DFT results

1. bare (-111) surface of monoclinic ZrO<sub>2</sub>, Cl atom (in Cl3Ti; bonded to Ti, and to Zr of the surface) of the adsorbed product of the step TiCl3* → TiCl2* + Cl* (earlier: TiCl4 dissociates at its bond to Cl), θ = 0.75 nm⁻²: r2SCAN+rVV10 (remark: the product may have lower forms) interatomic distance between bonded Cl and Ti atoms 2.30 Å, Cl–Zr bond length to the surface 2.88 Å, Δz above the uppermost heavy atom of the adsorbate-free surface 1.4 Å